Q: What does DFT (r2SCAN) give for the (11-20) surface of Y3CoAlS7 in P63 (ending in Y over YS)?
A: The E − E_VBM of occupied surface states is 0.15 eV and the scalar surface stress ½ Tr f (positive if tensile) is 0.4 N/m.

Task: estimate the r2SCAN+rVV10 with HSE06 band edges result for a Cd monovacancy in orthorhombic CdZn3Se4 in #38.
Answer: ε(1−/2−) − Ev 0.95 eV and Ec − ε(1−/2−) 1.08 eV

Task: estimate the DFT (r2SCAN) result for the (010) surface of SrMg5Ga2 in Immm (ending in 2 Mg over SrMgGa2).
Answer: scalar surface stress ½ Tr f (positive if tensile) 0.6 N/m

Task: estimate the r2SCAN+U result for the (100) face of monoclinic MnHP2O7 (manganese(III) hydrogen diphosphate) in #14 (terminated by Mn over a half layer of O, a half layer of O and PO).
Answer: site-projected magnetic moment of the outermost Mn atoms 3.27 μB

Task: estimate the r2SCAN+rVV10 result for the (001) face of tetragonal AgCd2GaSe4 in #121 (terminated by a half layer of Cd over 2 Se, from the bulk band edges).
Answer: CBM depth below vacuum 4.6 eV

Task: estimate the r2SCAN on a learned potential's paths result for Na migration by the interstitial mechanism in Na2MgAlF7 in Imma (charge: 1, path: the easiest that leads in all three directions).
Answer: Em (3D) 0.74 eV

Task: estimate the DD-RSH-CAM result for a Fe atom occupying a Zn lattice site in stannite CuZn2GaSe4.
Answer: ε(1+/0) − Ev 0.03 eV and donor ionization energy (1+/0) 2.40 eV

Q: What does hybrid DFT (HSE06) give for the (11-20) face of hexagonal antiperovskite Ba3SbN (terminated by Ba over BaSbN, from the bulk band edges)?
A: The CBM depth below vacuum is 0.7 eV.